Computed values

Compound	Case	Functional	Remark	E_B(O 1s) (adsorbate-free surface E_vac = 0, calibrated to one experimental line) [eV]	ΔBE(O 1s) vs. the substrate peak [eV]
hydroxylated α-cristobalite SiO2(101) (single silanols, 4.9 OH/nm²)	O atom (in C8H11O2Si; bonded to C and Si; accepting an H bond from O; one of 2 alike) of the adsorbed product of the step O-H* + SiPh(OMe)3 → O-SiPh(OMe)2* + MeOH, coverage = 0.61/nm2	PBEsol ΔSCF on r2SCAN+rVV10 geometries	its lab check passed, but had no case like this; the product may have lower forms	538.35	0.41